* hydroxylated monoclinic HfO$_2$(001) slab carrying 7.6 bridging OH groups per square nanometer, band of the bend of OH bonded to two Hf (the highest in wavenumber of 3 such; one mode per cell) at the reacting site after the step O-H* + O-MoO2Cl* → (O)2MoO2* + HCl (earlier: MoO2Cl2 binds at O-H and loses Cl as HCl), A$_{cell}$ = 1.1 nm²: r2SCAN+rVV10 (remark: not checked against measurements; the product may have lower forms) per-cell infrared absorption intensity for light polarized normal to the surface 0.1 km/mol
* alpha-cristobalite SiO$_2$ (101) surface carrying 4.9 × 10¹⁴ single silanols/cm², band of the bend of OH bonded to Si (mixed with the antisymmetric Si-O stretch of O bonded to two Si; the higher in wavenumber of 2 such; one mode per cell) at the reacting site after the step O-SiMe3* + SiH(NMe2)3 → O-SiH(NMe2)2* + SiMe3(NMe2) (earlier: SiMe3(NMe2) binds at O-H and loses NMe2 as HNMe2), A$_{cell}$ = 1.6 nm²: r2SCAN+rVV10 (remark: not checked against measurements; the product may have lower forms) per-cell infrared absorption intensity for light polarized normal to the surface 2.0 km/mol